Simulation summary

r2SCAN meta-GGA run on tetragonal SrMoO4, sodium incorporated on the strontium sublattice, 1 of 8 replaced finished: computed width of the largest electronic gap close to EF = 4.058 eV, computed ε(lowest unoccupied) − ε(highest occupied) = 0.000 eV
RS-DDH run on RbLiBr2 (space group Immm), neutral Li vacancy, 40-atom cell finished: computed width of the largest electronic gap close to EF = 3.987 eV, computed ε(lowest unoccupied) − ε(highest occupied) = 3.140 eV, net spin magnetisation per cell = 1 μ_B, largest on-site spin moment = 0.364 μ_B
HSE06 hybrid DFT run on ferroelectric LiNbO3 (space group R3c), hafnium incorporated on the lithium sublattice, 1 of 8 replaced (remark: doubtful: the moment doesn't fit the electron count, so bands are partly filled on this k-mesh) finished: computed width of the largest electronic gap close to EF = 4.186 eV, computed ε(lowest unoccupied) − ε(highest occupied) = 0.000 eV, net spin magnetisation per cell = 1.748 μ_B, largest on-site spin moment = 0.227 μ_B; vs expt.: undoped LiNbO3 (R3c): band gap = 4.19 eV (ultraviolet reflectivity)
HSE06 hybrid DFT run on CdHgSSe (space group P3m1), phosphorus incorporated on the sulfur sublattice (next to 4 Cd), 1 of 9 replaced finished: computed width of the largest electronic gap close to EF = 0.591 eV, computed ε(lowest unoccupied) − ε(highest occupied) = 0.000 eV